Computed values

With hybrid DFT (HSE06), we obtain for the (010) surface of MgRhSi2 [Cmcm] (17.9 Å film) a density of states within about 0.2 eV of the Fermi level of 0.193 states/eV per atom.

Calculations on the (11-20) La3ZnIn2 surface [No. 164] (8.1 Å film) with HISS yield a density of states within about 0.2 eV of the Fermi level of 0.776 states/eV per atom.

With hybrid DFT (HSE06), we obtain for the (100) Y3Pd2 surface [No. 127] (7.7 Å film) a density of states within about 0.2 eV of the Fermi level of 0.889 states/eV per atom.

With DFT-PBEsol, we obtain for the (001) Mg3MoN3 surface [No. 63] (8.9 Å film) a density of states within about 0.2 eV of the Fermi level of 0.265 states/eV per atom.

With hybrid DFT (HSE06), we obtain for the (10-11) Y2Hf2Ir3 surface [No. 166] (11.7 Å film) a density of states within about 0.2 eV of the Fermi level of 0.433 states/eV per atom.

Calculations on the (110) Pd5Ag4Zn surface [No. 123] (6.0 Å film) with HSE12 yield a density of states within about 0.2 eV of the Fermi level of 0.269 states/eV per atom.

Calculations on the (100) TaRhCoZn surface [No. 119] (8.0 Å film) with DFT (r2SCAN) yield a density of states within about 0.2 eV of the Fermi level of 0.737 states/eV per atom.

Calculations on the (110) HfTiPdCu surface [No. 99] (9.1 Å film) with DFT (LDA) yield a density of states within about 0.2 eV of the Fermi level of 0.744 states/eV per atom.

Calculations on the (110) surface of La3AuGa2 [P4/mmm] (7.9 Å film) with DFT (r2SCAN) yield a density of states within about 0.2 eV of the Fermi level of 0.918 states/eV per atom.

Calculations on the (101) Hf5Fe4Cu surface [No. 123] (9.1 Å film) with DFT-PBEsol yield a density of states within about 0.2 eV of the Fermi level of 0.810 states/eV per atom.

With MS0, we obtain for the (110) Mg5Hf3 surface [No. 123] (6.6 Å film) a density of states within about 0.2 eV of the Fermi level of 0.923 states/eV per atom.

With WC+SOC, we obtain for the (11-20) surface of HfTe [P-6m2] (5.5 Å film) a density of states within about 0.2 eV of the Fermi level of 0.735 states/eV per atom.

Calculations on a slab cut parallel to the (10-11) plane of MgSnP (about 8 Å thick (on the ordered crystal's own axes), with Pb for the outermost Sn) with hybrid DFT (HSE06) yield a density of states within about 0.2 eV of the Fermi level of 0.402 states/eV per atom.

With DFT-PBEsol, we obtain for the (001) surface of Sr3Cu2Ge3 [Cmcm] (7.9 Å film) a density of states within about 0.2 eV of the Fermi level of 0.943 states/eV per atom.

With DFT-PBEsol, we obtain for the (010) Zr2Ti3RuN6 surface [No. 12] (4.6 Å film) a density of states within about 0.2 eV of the Fermi level of 0.815 states/eV per atom.

With hybrid DFT (HSE06), we obtain for the (110) Hf3SiN surface [No. 63] (6.4 Å film) a density of states within about 0.2 eV of the Fermi level of 0.436 states/eV per atom.

With r²SCAN+rVV10, we obtain for the (110) Hf5Ru4Ni surface [No. 123] (9.0 Å film) a density of states within about 0.2 eV of the Fermi level of 0.670 states/eV per atom.

Calculations on a two-dimensional (2D) nanosheet of PtInF6 [No. 12] (1 layer) with r²SCAN+D3(BJ) (remark: doubtful: the average over energy may be far from the value at the Fermi level itself, and can even change the other way) yield a density of states within about 0.2 eV of the Fermi level of 0.644 states/eV per atom.

With DFT (LDA), we obtain for the (110) ruthenium diboride surface [No. 59] (9.7 Å film) a density of states within about 0.2 eV of the Fermi level of 0.361 states/eV per atom.

Calculations on the (11-20) LaAlSi2 surface [No. 164] (10.4 Å film) with DFT-PBEsol yield a density of states within about 0.2 eV of the Fermi level of 0.356 states/eV per atom.

With DFT (r2SCAN), we obtain for the (10-10) MgZrSb2 surface [No. 164] (10.6 Å film) a density of states within about 0.2 eV of the Fermi level of 0.300 states/eV per atom.

With hybrid DFT (HSE06), we obtain for the (110) ordered CoGa0.2Al0.8 surface [No. 123] (8.0 Å film) a density of states within about 0.2 eV of the Fermi level of 0.311 states/eV per atom.

With DFT-PBEsol, we obtain for BaSr2FeO5 [Immm] a density of states within about 0.2 eV of the Fermi level of 0.409 states/eV per atom, a spin polarisation near the Fermi level of -88.56 % and a largest spin moment on one atom of 2.260 μB.

Calculations on the (11-20) surface of TiPd4Al3 [R-3m] (8.7 Å film) with DFT-PBEsol yield a density of states within about 0.2 eV of the Fermi level of 0.590 states/eV per atom.